Computed values

- hexagonal MoRu [P-6m2]: DFT (r2SCAN) computed band gap Eg 0.0 eV [measured: Mo0.5Ru0.5 (alloy): band gap 0 eV (a metal, no gap)]
- CsSrTlCl6 [P312]: HISS computed band gap Eg 4.3 eV
- HfZr2S3Te3 [Cm]: r2SCAN+rVV10+SOC computed band gap Eg 0.0 eV
- tetragonal GaIr2Ta [P4/mmm]: BEEF-vdW computed band gap Eg 0.0 eV
- tetragonal B5N4P [I-4]: DFT (r2SCAN) computed band gap Eg 3.5 eV
- tetragonal As2CoLaNi [I-4m2], under uniaxial strain of -3% in the [001] direction: rMS-RPBEl (remark: doubtful: it relaxed to a cell whose proportions differ from the given one's by over 8%) computed band gap Eg 0.0 eV
- cubic ordered Hf0.5Ti0.5Ir3 [Fm-3m]: hybrid DFT (HSE06) computed band gap Eg 0.0 eV
- monoclinic Cu2SSe3SiZn [Cm], biaxial ε∥ = +1.6%, (001) plane: hybrid DFT (HSE06) computed band gap Eg 1.7 eV
- orthorhombic ordered Hg0.25Mg0.5Zn0.25Se0.25Te0.75 [Amm2]: hybrid DFT (HSE06) computed band gap Eg 1.3 eV
- tetragonal LaO8TaTi2 [I-4m2]: hybrid DFT (HSE06) computed band gap Eg 4.0 eV
- GaNbO4 [I-4]: LDA+U computed band gap Eg 4.9 eV
- MgB2GeO6 [R-3]: B1WC computed band gap Eg 6.2 eV